DFT results

Ti3Ni2Pt6Cu (P4/mmm) was studied in DFT (r2SCAN), where its shear modulus equals 98 GPa and its Young's modulus equals 259 GPa.
Within DFT (r2SCAN), Cu16PtTi20P24Te8 (P-3m1, #164) is found to have a shear modulus of 55 GPa and a Young's modulus of 138 GPa.
BiY2N (P4/nmm, #129) was studied in DFT (r2SCAN), where its shear modulus equals 27 GPa and its Young's modulus equals 73 GPa.
Within DFT (r2SCAN), Bi3Pd12Mn (P4/mmm, #123) is found to have a shear modulus of 46 GPa and a Young's modulus of 126 GPa.
Within DFT (r2SCAN), La2Zr4Al3C3 (C2/m) is found to have a shear modulus of 74 GPa and a Young's modulus of 179 GPa.
Within DFT (PBEsol), Zn8B12O25 (P-43m, #215) is found to have a shear modulus of 89 GPa and a Young's modulus of 224 GPa.
Within DFT (r2SCAN), Cu4BaSe3 (P4/mmm, #123) is found to have a shear modulus of 19 GPa and a Young's modulus of 52 GPa.
Within DFT (r2SCAN), Al3Be2As3Te2 (Imm2, #44) is found to have a shear modulus of 43 GPa and a Young's modulus of 106 GPa.
TiTh2La2N5 (Immm, #71) was studied in DFT (PBEsol), where its shear modulus equals 86 GPa and its Young's modulus equals 219 GPa.
LaIr3 (R-3m) was studied in DFT (r2SCAN), where its shear modulus equals 46 GPa and its Young's modulus equals 127 GPa.
Hf3Y2CsN6 (P-3m1, #164) was studied in DFT (r2SCAN), where its shear modulus equals 94 GPa and its Young's modulus equals 236 GPa.
V3ScSr8O16 (P-1, #2) was studied in r2SCAN+U, where its shear modulus equals 77 GPa and its Young's modulus equals 194 GPa.
PaSbO4 (Pna21, #33) was studied in DFT (r2SCAN), where its shear modulus equals 36 GPa and its Young's modulus equals 82 GPa.
VPr3O7 (P63, #173) was studied in DFT (r2SCAN), where its shear modulus equals 51 GPa and its Young's modulus equals 133 GPa.
InS (P63/mmc) was studied in r2SCAN+rVV10, where its shear modulus equals 17 GPa and its Young's modulus equals 44 GPa.
Within DFT (PBEsol), Ta2MoHg (P4/nmm) is found to have a shear modulus of 37 GPa and a Young's modulus of 104 GPa.
Within DFT (PBEsol), La3Sb2Se3 (P4/nmm, #129) is found to have a shear modulus of 39 GPa and a Young's modulus of 98 GPa.
BeP2O6 (C2/m) was studied in r2SCAN+rVV10, where its shear modulus equals 26 GPa and its Young's modulus equals 61 GPa.
Within DFT (r2SCAN), Al2MgSi2O8 (Cmce, #64) is found to have a shear modulus of 126 GPa and a Young's modulus of 310 GPa.
Within r2SCAN+rVV10, In2AuPdRh (P2/m, #10) is found to have a shear modulus of 31 GPa and a Young's modulus of 88 GPa.
AlCr4B5 (Cmcm, #63) was studied in DFT (r2SCAN), where its shear modulus equals 195 GPa and its Young's modulus equals 458 GPa.
Within r2SCAN+rVV10, ScNa2SbTe4 (P2/m, #10) is found to have a shear modulus of 22 GPa and a Young's modulus of 55 GPa.
Within DFT (r2SCAN), VSc2O4 (P-1, #2) is found to have a shear modulus of 88 GPa and a Young's modulus of 226 GPa.
Within DFT (r2SCAN), Co2Zr4C (Fd-3m, #227) is found to have a shear modulus of 74 GPa and a Young's modulus of 189 GPa.
Within DFT (r2SCAN), Mg3Ag2Li3Na4Te8 (P1, #1) is found to have a shear modulus of 12 GPa and a Young's modulus of 31 GPa.
SrC2-II (C2/c, #15) was studied in DFT (r2SCAN), where its shear modulus equals 15.9 GPa and its Young's modulus equals 42.9 GPa.
Within r2SCAN+rVV10, GaZnLa3S7 (P63, #173) is found to have a shear modulus of 31 GPa and a Young's modulus of 80 GPa.
Within r2SCAN+D4, 1T-NbTe2 is found to have a shear modulus of 23 GPa and a Young's modulus of 54 GPa.
Mo5Ge3 (I4/mcm, #140) was studied in DFT (r2SCAN), where its shear modulus equals 106 GPa and its Young's modulus equals 276 GPa.
Within DFT (r2SCAN), titanite-type CaSi2O5 (C2/c, #15) is found to have a shear modulus of 77 GPa and a Young's modulus of 202 GPa.
Within DFT (r2SCAN), Al3CuHfLu (R3m, #160) is found to have a shear modulus of 80 GPa and a Young's modulus of 194 GPa.
Within DFT (r2SCAN), SrMg2F6 (P-31m) is found to have a shear modulus of 34 GPa and a Young's modulus of 87 GPa.